amorphous SiO2 with 4.1 F per nm², etch step (*O)3SiF + HCl(g) → (*O)2SiClF + *OH (HCl breaking the Si-O back bond), at the Si that starts bonded to F at 1.56, O at 1.61, O at 1.62 and O at 1.64 Å, whose 1.64 Å bond breaks, 1.45 nm² cell by transition-state theory on r2SCAN+rVV10 (remark: this method missed its lab check on barriers; one patch of a glass that a learned potential made; one site of one small amorphous model; the surface is metastable, as it has a lower form) -> log10 of the rate of crossing the barrier in s⁻¹ (from the gas at 1 Torr, per free site, 25 °C) -18.9, log10 of the rate of crossing the barrier in s⁻¹ (from the gas at 1 Torr, per free site, 250 °C) -9.8, log10 of the rate of crossing the barrier in s⁻¹ (from the gas at 1 Torr, per free site, 600 °C) -4.9, log10 of the rate constant of crossing the barrier in s⁻¹ (from the adsorbed state, 25 °C) -14.2, log10 of the rate constant of crossing the barrier in s⁻¹ (from the adsorbed state, 250 °C) -3.5, log10 of the rate constant of crossing the barrier in s⁻¹ (from the adsorbed state, 600 °C) 2.2
Ge(111):H (1 H per top Ge), etch step (*Ge)2Ge(OH)2 + H2O(g) → (*Ge)Ge(OH)3 + *GeH (H2O breaking the Ge-Ge back bond; once the site has reacted with 1 H2O), cell area 1.25 nm² by transition-state theory on rev-vdW-DF2//r2SCAN+rVV10 (remark: r2SCAN+rVV10 missed its lab check on barriers) -> log10 of the rate of crossing the barrier in s⁻¹ (from the gas at 1 Torr, per free site, 25 °C) -14.7, log10 of the rate of crossing the barrier in s⁻¹ (from the gas at 1 Torr, per free site, 250 °C) -7.5, log10 of the rate of crossing the barrier in s⁻¹ (from the gas at 1 Torr, per free site, 600 °C) -3.6, log10 of the rate constant of crossing the barrier in s⁻¹ (from the adsorbed state, 25 °C) -11.0, log10 of the rate constant of crossing the barrier in s⁻¹ (from the adsorbed state, 250 °C) -1.0, log10 of the rate constant of crossing the barrier in s⁻¹ (from the adsorbed state, 600 °C) 4.4
Si(110), with one H on each top Si atom, etch step H2O2(g) → H2O (near the surface, with no covalent bond to it) + O (on the site's own Si and its neighbour Si), with the surface's Si-Si parted (the first reaction of H2O2 near the Si-Si back bond of (*Si)(*SiH)2SiF), 1.25 nm² cell by transition-state theory on RPBE//r2SCAN+rVV10 (remark: r2SCAN+rVV10 missed its lab check on barriers; a structure isn't fully relaxed; another bond may react more easily) -> log10 of the rate of crossing the barrier in s⁻¹ (from the gas at 1 Torr, per free site, 25 °C) -10.3, log10 of the rate of crossing the barrier in s⁻¹ (from the gas at 1 Torr, per free site, 250 °C) -4.9, log10 of the rate of crossing the barrier in s⁻¹ (from the gas at 1 Torr, per free site, 600 °C) -1.8